DFT results

Q: What does r2SCAN give for Si (100) contacted by Nb₅Si₃, with segregated Zr?
A: The interface energy is 1.11 J/m².